Crystal  Space group  System  Theory  Remark  Result
β-Si3N4  P63/m  Sb on N's site, on the N site with 3 Si neighbours at a mean 1.74 Å, net spin 0 μB at charge +4 and 1 μB at charge +3  r2SCAN  it has rearranged away from the named sites; an unsure charge correction; one charge would lose its carrier to a band; such energies were too low in their lab check  vertical photoluminescence energy for electron capture at charge +4 4.70 eV; vertical hole photoionization energy of the defect in charge state +4 0.29 eV
rutile GeO₂  P4₂/mnm  W at the Ge position (WGe), ground-state configuration in each charge state  r2SCAN  not checked against measurements  relaxation volume of the defect with charge +2, electron chemical potential at the VBM 7.1 Å3; relaxation volume (charge state +2, electron reservoir at the CBM) 23.6 Å3; formation energy shift per percent of tensile biaxial (001) strain, q = +2, at EF = EV -133 meV/%; linear coefficient of E_f(ε) for uniaxial stress in the [100] direction, ε > 0 in tension, charge state +2, εF at the VBM -35 meV/%
a-InGaO (In:Ga = 1:1)  -  Ga atom (bonded to 4 O; 3.46 Å from the defect) at an O vacancy (charge +2; the missing O was bonded to 2 In and 1 Ga; nearest metals In at 2.2 Å, In at 2.2 Å, Ga at 2.3 Å, Ga at 3.5 Å and Ga at 3.5 Å)  LAK on r²SCAN geometries  such values missed their lab check; a learned potential made the glass  ⁷¹Ga quadrupolar coupling constant C_Q 17.5 MHz
Si₀.₅Ge₀.₅(100)-(2×1), initially with one H on each dimer atom, in which 3.3 H per nm² have been swapped for Br  -  removal of one surface atom as SiBr(g), 1.23 nm² supercell  r²SCAN+rVV10  not checked against measurements; an upper bound; one random arrangement of the alloy  lowest-energy removal cost among the sites examined, any ligands taken off the surface 5.80 eV
scission of surface-bound Hf(NH)Cl₃ into surface-bound HfCl₃ and NH on the Hf/N termination of HfN(100)  -  -  harmonic transition-state theory on rev-vdW-DF2  this method missed its lab check on barriers; only an estimate, as no saddle converged  200 °C forward rate constant, log10(k/s⁻¹) -13.6; 300 °C forward rate constant, log10(k/s⁻¹) -9.0; 400 °C forward rate constant, log10(k/s⁻¹) -5.8
the gas-phase dissociative ionization e⁻ + FeBr2(CO)2 → FeBr2(CO)⁺ + CO + 2 e⁻  -  -  r²SCAN-D4//ωB97X-D3(BJ)  not checked against measurements  thermodynamic energy threshold E_thr at 0 K 9.67 eV
a-InGaZnO (In:Ga:Zn = 1:4:1)  -  In atom (neighbours O at 2.10, 2.14, 2.18, 2.19 and 2.28 Å; nearest metal Ga at 2.97 Å; 5.08 Å from the defect) at an O vacancy (charge +1; the missing O was bonded to 1 In and 2 Ga; nearest metals In at 1.6 Å, Ga at 2.6 Å, Ga at 3.1 Å, Zn at 3.3 Å and Ga at 3.4 Å)  HSE06 on r²SCAN geometries  not checked against measurements; a learned potential made the glass; this method's Ga and In couplings were 30 to 70% too small in two measured radicals; the isotropic part lacks core polarization; this form is never the stable one in HSE06  ¹¹⁵In Fermi contact hyperfine coupling 43.7 MHz; ¹¹⁵In HFCC (smallest-magnitude principal component) 43.4 MHz; intermediate-magnitude principal value of the ¹¹⁵In hyperfine tensor 43.6 MHz; ¹¹⁵In A-tensor principal value (largest by absolute value) 44.1 MHz
MgO  -  C at the O position (CO), charge +4, atom: O with 1 C at 1.47 Å and 6 Mg at 2.15 to 2.46 Å, 1.5 Å from the defect  r2SCAN  -  ground-state q_Bader(O) -1.36 e; Bader charge difference Δq of O (defective minus pristine crystal) 0.31 e
a-GaZnO (Ga:Zn = 1:2)  -  Zn atom (bonded to 4 O at 1.92 to 2.06 Å), quenched structure 2, no defects  HSE06 on r²SCAN geometries  such values missed their lab check; a learned potential made the glass; the sign means little, as η is near 1  QCC C_Q for Zn-67 22.5 MHz
gas-phase dissociative electron attachment e⁻ + SnMe(OMe)3 → SnMe(OMe)2⁻ + OCH3  -  -  r²SCAN-D4//ωB97X-D3(BJ)  not checked against measurements  thermodynamic energy threshold E_thr at 0 K 0.66 eV
bare TiN(100)  -  C atom (bonded to H, C and N; 3.0 Å above the adsorbate-free surface's top heavy atom) of intact adsorbed imidazole, coverage 0.86 per nm²  PBEsol ΔSCF on r²SCAN+rVV10 geometries  not checked against measurements; the hole is probably overscreened in this small cell  core-level C 1s binding-energy shift (relative to C bonded to H, C and N in gaseous imidazole, 1.37 and 1.37 Å from its heavy neighbours, after adding the adsorbate-free surface's work function) -1.70 eV
w-GaN:Sc with Sc at 41.7% of cation sites, located in every other (0001) cation plane  -  unstrained Ga₂₈Sc₂₀N₄₈ supercell  r²SCAN+rVV10  not checked against measurements  static k value perpendicular to the c-axis at fixed strain 11.31; static dielectric constant along c at fixed strain 12.71